Calculated properties

Formula	Space group	Theory	Result
Al1 Ce1 Se4 Tl1	P2_1/m, #11	r2SCAN+rVV10	mean Bader charge (Tl) 0.65 e; mean Bader charge (Ce) 1.86 e; mean Bader charge (Al) 2.22 e; mean Bader charge (Se) -1.18 e
Au2 Ca1 Y2	P4/mbm, #127	r²SCAN	mean Bader charge (Ca) 1.20 e; mean Bader charge (Y) 1.60 e; mean Bader charge (Au) -2.20 e
C36H34CoN2O6	P-1, #2	r2SCAN+rVV10	mean Bader charge (N) -1.32 e; mean Bader charge (H) 0.06 e; mean Bader charge (Co) 1.41 e; mean Bader charge (C) 0.18 e; mean Bader charge (O) -1.25 e
Ca3 Ga1 N3	Cmcm, #63	r²SCAN	mean Bader charge (Ca) 1.44 e; mean Bader charge (Ga) 1.10 e; mean Bader charge (N) -1.81 e
B1 La1 Rh2 Ru1	P4/mmm, #123	r²SCAN	mean Bader charge (La) 1.44 e; mean Bader charge (Ru) -0.31 e; mean Bader charge (Rh) -0.45 e; mean Bader charge (B) -0.23 e
MgPtGe	F-43m	r²SCAN	mean Bader charge (Mg) 1.61 e; mean Bader charge (Pt) -1.75 e; mean Bader charge (Ge) 0.13 e
Ga1 Nb4 Ti10	C2/m, #12	r²SCAN	mean Bader charge (Ti) 0.59 e; mean Bader charge (Nb) -1.09 e; mean Bader charge (Ga) -1.53 e
Pm1 S4 Si1 Tl1	P2_1/m, #11	r2SCAN+rVV10	mean Bader charge (Tl) 0.70 e; mean Bader charge (Pm) 1.98 e; mean Bader charge (Si) 2.70 e; mean Bader charge (S) -1.35 e
Au8 Cu1 Ga2	C2/m, #12	r²SCAN	mean Bader charge (Cu) 0.24 e; mean Bader charge (Au) -0.21 e; mean Bader charge (Ga) 0.72 e
Rh4Zn3Ge	R-3m	r²SCAN	mean Bader charge (Rh) -0.49 e; mean Bader charge (Zn) 0.50 e; mean Bader charge (Ge) 0.49 e
C1 Fe1 La2	Immm, #71	r2SCAN+rVV10	mean Bader charge (La) 1.01 e; mean Bader charge (Fe) -0.28 e; mean Bader charge (C) -1.74 e
Ce4ReBr5	C2/m	r2SCAN+U	mean Bader charge (Ce) 1.46 e; mean Bader charge (Re) -2.06 e; mean Bader charge (Br) -0.75 e
Cs3 Te22	I4/m, #87	r2SCAN+rVV10	mean Bader charge (Cs) 0.79 e; mean Bader charge (Te) -0.11 e
C19H17NS	P-1, #2	r2SCAN+rVV10	mean Bader charge (C) 0.02 e; mean Bader charge (H) 0.05 e; mean Bader charge (N) -1.29 e; mean Bader charge (S) 0.00 e
Na1 O6 Rh1 Sr3	R-3c, #167	r²SCAN	mean Bader charge (Na) 0.86 e; mean Bader charge (Sr) 1.59 e; mean Bader charge (Rh) 1.72 e; mean Bader charge (O) -1.23 e
Ca1 Cu1 P2	Cmcm, #63	r²SCAN	mean Bader charge (Ca) 1.44 e; mean Bader charge (Cu) 0.14 e; mean Bader charge (P) -0.79 e